First-principles data

TaNb5As2P4 in Cm, neutral As vacancy (site 2 of 2), 36-atom cell by DFT-PBEsol => density of states within about 0.4 eV of the Fermi energy 0.370 states/eV per atom
V3Mn2Co in P4/mmm, No. 123, neutral manganese on the cobalt site, 24-atom simulation cell by DFT-r2SCAN (remark: doubtful) => density of states within about 0.4 eV of the Fermi energy 0.767 states/eV per atom, spin polarisation in the vicinity of the Fermi level 0.71 %, total magnetization of the cell 4.787 μB, highest spin magnetic moment among all atomic sites 2.549 μB